Formula, Symmetry, System, Functional, Remark, Result
orthorhombic ordered Mg0.5Cd0.5Te, #26, "cadmium-site terbium, in the growth that favours it most", r²SCAN+rVV10 with HSE06 band edges, -, formation energy E_f of the defect with charge +1 for a Fermi level at the top of the valence band -0.25 eV; formation energy E_f of the defect with charge -1 for a Fermi level at the top of the valence band 4.10 eV
monoclinic PbTi3O7, #11, "titanium vacancy, site 2e at 0.25 0.25 0.66", r²SCAN with HSE06 band edges, further charges may be stable, number of unpaired electrons in the +2 charge state 0.00; number of unpaired electrons in the 0 charge state 2; number of unpaired electrons in the -2 charge state 0.00; number of unpaired electrons in the -4 charge state 0.00
tetragonal strontium yttrium tantalate (Sr2YTaO6), #87, -, DFT (r2SCAN), -, formation enthalpy -3.45 eV atom⁻¹
Ir0.25Al0.75F3, #167, configurationally random alloy, DFT (r2SCAN), -, mean atomic volume 11.0 Å^3/atom
Ba3AlAs3, Cmce, "(100) surface, ending in 2 Ba over 2 As", r²SCAN+rVV10, -, tensile surface stress τ averaged over in-plane directions 0.8 N/m
anti-CdI2-type tantalum hemicarbide, -, -, DFT (r2SCAN), -, nearest-neighbour bond length d(Ta–C) 2.19 Å
cubic Na3SbSe3, #198, "neutral selenium vacancy, Se-rich", r²SCAN+rVV10, -, E_f (unrelaxed) 2.61 eV; net magnetic moment change Δμ 0.0 Bohr magnetons
orthorhombic CsErZnSe3, #63, erbium antisite on the cesium site, hybrid DFT (HSE06), further charges may be stable; 4f levels left out, (0/2+) transition level above the valence band 2.24 eV; (0/2+) transition level below the conduction band 0.81 eV; (-/0) acceptor level above the valence band 2.54 eV; (-/0) acceptor level below the conduction band 0.50 eV; (2-/-) double acceptor level above the valence band 2.82 eV; (2-/-) double acceptor level below the conduction band 0.22 eV
monoclinic HfO2, P21/c, Lu on Hf's site next to interstitial F, hybrid DFT (HSE06), the host may rearrange around Lu_Hf–F_i(-1); Lu_Hf–F_i can rearrange into a lower defect, magnetic moment (q = -1) 1 Bohr magnetons
tetragonal Ta9VO25, #82, "(100)-oriented surface, top layer O, then Ta (out of TaO), O (out of TaO2), half a layer of O, TaO (out of TaO2), O (out of TaO) and O, from the bulk band edges", hybrid DFT (HSE06), -, E_vac − E_VBM 6.72 eV
Sr2SiS4, P21/m, "(011) surface, ending in SrS over S", DFT (r2SCAN), -, out-of-plane displacement of outer sulfur atoms (positive away from the slab centre) -0.03 Å; out-of-plane displacement of outer strontium atoms (positive away from the slab centre) -0.44 Å
C8H7CoN3O2S2, P-1, "(011) surface, ending in S over C", r²SCAN+rVV10, -, E_surf 0.15 J/m2
hexagonal Zr3C2S, #194, "(0001)-oriented surface, top layer half a layer of S, then Zr", DFT (r2SCAN), -, E_surf 1.60 J/m2
wurtzite GaN, P63mc, As on N's site next to Be on Ga's site, hybrid DFT (HSE06), As_N–Be_Ga can rearrange into a lower defect, metastable (2+/3+) triple donor level above the valence band 0.13 eV; metastable (2+/3+) triple donor level below the conduction band 3.07 eV
monoclinic lithium aluminium amide (LiAl(NH2)4), #14, "lithium vacancy, in equilibrium with the phases into which the crystal would decompose", r²SCAN+rVV10 with HSE06 band edges, further charges may be stable, defect formation energy at mid-gap 2.37 eV
rhombohedral Li3SrMnN3, #148, "(10-11)-oriented surface, top layer Li, then N", DFT (r2SCAN), -, out-of-plane displacement of outer lithium atoms (positive away from the slab centre) -0.09 Å
4H-silicon carbide, -, hydrogen at an interstitial site complexed with silicon-site arsenic, hybrid DFT (HSE06), shallow levels aren't counted, q_max (most positive stable charge) 2 e; q_min (most negative stable charge) 0 e
FeCo3Ga2, P4/mmm, "(001) surface, ending in Ga over Co and Ga", DFT (r2SCAN), -, workfunction 3.77 eV
wurtzite MgTe, P63mc, "N on Te's site, in the growth that favours it most", r²SCAN+rVV10 with HSE06 band edges, -, formation energy E_f of the defect with charge +3 for a Fermi level at the top of the valence band 2.39 eV; formation energy E_f of the defect with charge +2 for a Fermi level at the top of the valence band 2.57 eV; formation energy E_f of the defect with charge +1 for a Fermi level at the top of the valence band 2.94 eV; formation energy E_f of the defect with charge 0 for a Fermi level at the top of the valence band 2.44 eV; formation energy E_f of the defect with charge -1 for a Fermi level at the top of the valence band 3.07 eV
Ag2ZnSiS4, Pmn21, "Li on Zn's site, in the growth that favours it most", r²SCAN with HSE06 band edges, further charges may be stable, defect formation energy at mid-gap -0.34 eV
tetragonal KLaTiO4, #129, "(001)-oriented surface, top layer K, then O, from the bulk band edges", DFT (r2SCAN), -, electron affinity 1.06 eV
orthorhombic K2MnS2, #72, "(130)-oriented surface, top layer K, then half a layer of S and KS", r²SCAN+rVV10, -, atom-projected moment m of the Mn atoms closest to the surface 4.00 Bohr magnetons
zinc(II) selenide (ZnSe), -, hydrogen at an interstitial site complexed with zinc-site indium, DFT (r2SCAN), -, "complex binding energy ((In_Zn-H_i)^{2+} from In_Zn^{+} + H_i^{+}, positive if bound) -0.49 eV; complex binding energy ((In_Zn-H_i)^{0} from In_Zn^{+} + H_i^{-}, positive if bound) 0.77 eV"
monoclinic Cs3Tb2DyS6, #12, dysprosium vacancy, r²SCAN+rVV10 with HSE06 band edges, further charges may be stable; 4f levels left out, (+/3+) transition level above the valence band 0.48 eV; (+/3+) transition level below the conduction band 2.51 eV; (2-/+) transition level above the valence band 1.20 eV; (2-/+) transition level below the conduction band 1.79 eV; (3-/2-) triple acceptor level above the valence band 1.51 eV; (3-/2-) triple acceptor level below the conduction band 1.48 eV